DFT results

Formula & System & Functional & Remark & Reactive chemisorption energy, gas-phase reference (negative = exothermic) [eV] \\
\hline
Hf(NEtMe)4 adsorbed on TiN(111), with a full layer of O in the places of the next N, and H on one O in three & coverage 0.62 per nm², reacted: HfC12H35N4 (with H3 from the surface, on O) & r²SCAN+rVV10 & not checked against measurements; an idealized termination; other products may be lower & -3.04 \\